Simulation summary

hydrogen-terminated silicon (110) with one hydrogen atom on every surface atom, band of the Si-H stretch of SiH bonded to three Si (3 modes per cell) at the reacting site before the step Si-H* + SiMe3(NMe2) → Si-SiMe3* + HNMe2, slab model with a cell area of 1.3 nm² by r2SCAN+rVV10 (remark: not checked against measurements) → IR intensity per cell with the field normal to the surface 31 km/mol
α-cristobalite SiO2(101) with a single-silanol density of 4.9 nm⁻², band of the torsion of OH bonded to Si (mixed with the bend of OH bonded to In; one mode per cell) at the reacting site before the step In-O-H* + HfCl4 → In-O-HfCl3* + HCl (earlier: InMe3 binds at O-H and loses Me as CH4, then H2O replaces the grafted group's Me with OH, releasing CH4 (twice)), slab model with a cell area of 1.6 nm² by PBEsol (remark: such values missed their lab check in r2SCAN+rVV10; less sure, as it couples to atoms that were held) → vibrational frequency in the harmonic approximation 770 cm^-1